formula  symmetry  system  theory  remark  result
transfer of one CH3 group from adsorbed Al(Me-amd)(CH3)2 to the Al/Ni-terminated NiAl(110) surface to leave adsorbed Al(Me-amd)(CH3)  -  Me-amd: N,N'-dimethylacetamidinate  harmonic transition-state theory on r²SCAN+rVV10//rev-vdW-DF2  the same calculation in rev-vdW-DF2 missed its lab check on barriers  log₁₀ of the forward rate constant kf (s⁻¹) at 200 °C 11.0; log₁₀ of the forward rate constant kf (s⁻¹) at 300 °C 11.4; log₁₀ of the forward rate constant kf (s⁻¹) at 400 °C 11.7; log10 of the reverse rate constant in s⁻¹ at 300 °C, per site at unit coverages 8.8; log10 γ at 300 °C, γ = reaction probability per gas-surface collision 0.0
C  No. 227  molybdenum on a lattice site, net spin 2 μB at charge 0 and 1 μB at charge -1  HISS  such values missed their lab check  vertical transition energy for radiative electron capture, initial charge state 0 1.45 eV; vertical photoionisation energy for electron release from charge state -1 1.50 eV; classical (Franck-Condon) emission energy for radiative hole capture at charge -1 4.52 eV; Franck-Condon photoionization energy for hole release from charge 0 4.57 eV
gaseous ZrCl4 in the saturated vapor over solid ZrCl4  -  chain structure, space group P2/c, 2 formula units per primitive cell  PBE0-D4//rev-vdW-DF2  the same calculation in rev-vdW-DF2 missed its lab check on differences between like compounds; melting and decomposition are ignored  yi at T_sat(1 Torr) 1
trimethyl(pyrrolidino)silane adsorbed on 4H-SiC(0001), with one OH on each top Si atom  -  coverage 1.02 per nm², intact  RPBE-D3//r²SCAN+rVV10  not checked against measurements; an idealized termination  adsorption energy E_ads (negative = exothermic) -0.62 eV
bare anatase TiO2(101)  -  -  HSE06//r²SCAN+rVV10  a thin slab's edges, which may be those of its other face  valence band maximum relative to vacuum -8.47 eV; CBM vs. vacuum -4.59 eV
a-HfO2 with OH coverage of 6.7 nm⁻²  -  surface Hf atom (bonded to 6 O, and to I of the adsorbate; 3.3 Å below the adsorbate-free surface's top heavy atom) beside intact adsorbed EtI, coverage 0.84 per nm²  HSE06 ΔSCF on r²SCAN+rVV10 geometries  its lab check passed, but had no case like this; one small patch, and a learned potential made the glass; less sure for a transition metal in a compound  Hf 4f7/2 binding energy shift relative to the substrate peak 0.25 eV
transition state of the gas-phase ligand exchange Ir(CH2CHCHCH2)Cp + AlH3 → IrH(CH2CHCHCH2) + AlH2Cp  -  singlet path, step 1 of 2  ωB97X-D3(BJ)  -  Ir-C internuclear distance for the bond broken in going from reactants to products 2.17 Å; Ir–C Mayer BO (bond cleaved in the reaction) 1.51; Al-H internuclear distance for the bond broken in going from reactants to products 1.61 Å; Al–H Mayer BO (bond cleaved in the reaction) 0.80; Ir-H bond distance (bond that forms during the reaction) 2.36 Å; MBO(Ir–H) for the bond formed during the reaction 0.13
the aqueous reaction SiF(CH3)2(OSiH3) + H3PO4 → SiF(CH3)2(OP(O)(OH)2) + SiH3(OH)  -  undissociated molecules at 1 mol/L in pure water, no explicit solvent  r²SCAN-D4/SMD//B3LYP-D4  checked against only a few measurements  reaction free energy at 25 °C 8.3 kJ mol⁻¹
clean GaN(11-20)  -  reaction In(CH3)3(g) → In(CH3)2* + CH3* (dissociative adsorption; In(CH3)2 goes to the N atom and CH3 to the Ga atom) at two bonded surface atoms (bare Ga and bare N), 1.14 nm² cell  transition-state theory on HSE06-D3(BJ)//r²SCAN+rVV10  r2SCAN+rVV10 missed its lab check on barriers; a lower path may exist  log10(k/s⁻¹) from the adsorbed state at 700 °C 11.7; log10(k/s⁻¹) from the adsorbed state at 900 °C 12.0; log10(k/s⁻¹) from the adsorbed state at 1100 °C 12.2
the gas-phase dissociation Ni(CO)(PH3) → Ni(PH3) + CO  -  -  PBE0-D3(BJ)//ωB97X-D3(BJ)  not checked against measurements  bond dissociation energy at 0 K 2.24 eV
gas-phase electron-impact dissociative ionization e + SiH2Cl2 → SiH2Cl⁺ + Cl + 2e  -  -  B2GP-PLYP-D3(BJ)//ωB97X-D3(BJ)  not checked against measurements  0 K thermochemical threshold energy 12.47 eV
gaseous AlMe2(NHMe)  -  name: dimethyl(methylamido)aluminium  PBE0-D3(BJ)//ωB97X-D3(BJ)  not checked against measurements; the ion is at best metastable  adiabatic electron affinity (AEA) -0.20 eV; negative-ion vertical detachment energy 0.41 eV
wet-etch reaction in which HF in water breaks the Si-Si bond of silicon modeled as a Si(OH)3-SiH2OH cluster  -  3 further explicit waters, etchant at 1 mol/L, associative path  ωB97M-V/SMD//B3LYP-D4  this method missed its lab check  free energy of activation ΔG_act (25 °C, max. rise from reactants or any prior minimum) 78.8 kJ mol⁻¹; log₁₀(k_TST/s⁻¹) per bond (25 °C, [etchant] = 1 M) -1.0; log10 of the dilute-limit bimolecular TST rate constant per bond in M⁻¹ s⁻¹ at 25 °C -1.0
SiCl(CH3)2(a) → SiClCH3(a) + CH3(a) on the nickel (111) surface  -  -  r²SCAN+rVV10//rev-vdW-DF2  not checked against measurements  ΔrE for separately adsorbed species -0.09 eV
TiAl3  No. 139  vacancy-assisted tin migration, on Al's site, paired with a vacancy of Al  optB86b-vdW on r²SCAN geometries  not checked against measurements; an upper bound; activation energies built on it missed their lab check  Em in the (001) plane 0.79 eV; upper limit on the migration energy for diffusion in all three dimensions 1.40 eV; E_saddle,max (solute hops) − E_min (solute–vacancy pair) 0.63 eV
removal of one oxygen atom from an isolated Mo(O)H molecule to leave MoH  -  -  B2GP-PLYP-D3(BJ)//ωB97X-D3(BJ)  not checked against measurements  bond dissociation energy at 0 K 6.07 eV
RhAl(110) slab with one As atom substituted at the Rh site 2.3 Å below its Al/Rh-terminated surface  -  -  BEEF-vdW on rescaled rev-vdW-DF2 geometries  the same calculation in rev-vdW-DF2 missed its lab check on pure metals; metastable, as a structure with a displaced host atom lies lower  substitutional incorporation energy (As source: gaseous AsH3 minus 3/2 H2, Rh sink: crystalline Rh) 2.45 eV; solute segregation energy (zero at the corresponding site 4.3 Å deep, negative where this site is more stable) -0.72 eV
HfO2:Sr (Pca2₁, 3.12% cation-site substitution, 1.56% of O sites vacant for charge balance)  -  (001) film at 0% biaxial strain, one quasi-random Hf31SrO63 cell, single domain, axis 1 the long one and 3 along the polarization as counted from fluorite  r²SCAN  not checked against measurements  d33,eff of a clamped film along the film normal -3.25 pm/V
gas-phase reaction Ge(OMe)4 → Ge(OMe)3 + OMe  -  -  PBE0-D3(BJ)  not checked against measurements  bond strength as the dissociation enthalpy at T = 298 K 352.0 kJ mol⁻¹; ΔS(298 K, 1 bar) for the reaction 181 J/(mol K)
glassy InGaZnO4  -  O atom (bonded to 3 In and 1 Zn; 2.76 Å from the defect) at interstitial H (charge -1; as H on metal; nearest metals Zn at 1.7 Å, In at 1.9 Å, Zn at 2.7 Å, In at 2.9 Å and Ga at 3.3 Å)  r²SCAN  not checked against measurements; a learned potential made the glass; usually not the lowest form at this charge; includes a lasting rearrangement of the glass; without the cell's charged background, about 0.2 eV higher per unit of positive charge; with the core hole its sign may differ  initial-state O 1s core-level shift (CLS) from the mean O binding energy in the defect-free film -0.06 eV; initial-state ΔBE(O 1s) vs. the same atom without the defect -0.24 eV
adsorbate-free Ru(0001)  -  C atom (bonded to 2 H and 2 C; one of 2 alike) of intact adsorbed Ru(EtCp)2, coverage 0.99 per nm²  RPBE ΔSCF on r²SCAN+rVV10 geometries  not checked against measurements; at best metastable, as a reacted form is lower  core-level C 1s binding-energy shift (relative to C bonded to 2 H and 2 C in gaseous Ru(EtCp)2, after adding the adsorbate-free surface's work function) -0.42 eV
gaseous IrHCl2  -  -  ωB97M-V//ωB97X-D3(BJ)  the singlet is spin-contaminated, so the true gap may be twice this; strong spin-orbit coupling is left out  ΔEST (singlet minus triplet) 21.3 kJ mol⁻¹
isolated Al⁰–Pt⁰ atom pair  -  lowest electronic state found, positive if the Pt end is positive  scalar-relativistic r²SCAN  -  net electric dipole at a pair distance of 0.25 Å -2.57 D; net electric dipole at a pair distance of 0.3 Å -4.13 D; net electric dipole at a pair distance of 0.35 Å -3.15 D; net electric dipole at a pair distance of 0.4 Å -0.70 D; net electric dipole at a pair distance of 0.45 Å 0.06 D; net electric dipole at a pair distance of 0.5 Å 0.16 D
gaseous V(NEtMe)4⁻  -  anion of: tetrakis(ethylmethylamido)vanadium  ωB97M-V//ωB97X-D3(BJ)  -  ground-state 2S + 1 value 3